Crystal & Case & Functional & Remark & Thermodynamically stable charge state for all Fermi levels in the gap of amorphous Si3N4 [e] \\
\hline
O vacancy near the interface of SiO2 on Si3N4 & 2-coordinated site (all Si) in amorphous SiO2, 0.2 Å away from interface 2 & DFT (r2SCAN) & one site in one model; shallow levels aren't counted & 0.00 \\